Q: What does r2SCAN give for TiVMoRh (space group F-43m, #216)?
A: The absorption of a small sphere in water (400 to 700 nm) is 7.6 μm²/μm³ and the absorption of a small sphere in water (700 to 1350 nm) is 2.1 μm²/μm³.

Task: estimate the r2SCAN result for Ba3Pt7Al2 (space group R-3m).
Answer: absorption of a small sphere in water (400 to 700 nm) 20 μm²/μm³ and absorption of a small sphere in water (700 to 1350 nm) 5.3 μm²/μm³

Q: What does r2SCAN give for Pd4Ag3Bi (space group I4/mmm, #139)?
A: The absorption of a small sphere in water (400 to 700 nm) is 21 μm²/μm³ and the absorption of a small sphere in water (700 to 1350 nm) is 5.0 μm²/μm³.

Task: estimate the r2SCAN result for SrIr2As2 (space group I4/mmm, #139).
Answer: absorption of a small sphere in water (400 to 700 nm) 16 μm²/μm³ and absorption of a small sphere in water (700 to 1350 nm) 8.5 μm²/μm³

Q: What does r2SCAN give for Pd6Cu2Ge (space group C2/m, #12)?
A: The absorption of a small sphere in water (400 to 700 nm) is 19 μm²/μm³ and the absorption of a small sphere in water (700 to 1350 nm) is 3.6 μm²/μm³.

Q: What does r2SCAN give for ScHfRu2 (space group Fm-3m, #225)?
A: The absorption of a small sphere in water (400 to 700 nm) is 12 μm²/μm³ and the absorption of a small sphere in water (700 to 1350 nm) is 7.9 μm²/μm³.

Task: estimate the r²SCAN+rVV10 result for KBi2Cl8 (space group Cmmm, #65).
Answer: absorption of a small sphere in water (400 to 700 nm) 0.66 μm²/μm³ and absorption of a small sphere in water (700 to 1350 nm) 13 μm²/μm³

Task: estimate the r2SCAN result for MgHf5Ir6 (space group Immm).
Answer: absorption of a small sphere in water (400 to 700 nm) 14 μm²/μm³ and absorption of a small sphere in water (700 to 1350 nm) 4.5 μm²/μm³